First-principles data

According to r2SCAN+rVV10//rev-vdW-DF2, the surface reaction CFCO_ads → CF_ads + CO_ads over Ru(0001) (remark: not checked against measurements) has a surface reaction energy ΔE, each adsorbate in its own cell of -1.35 eV.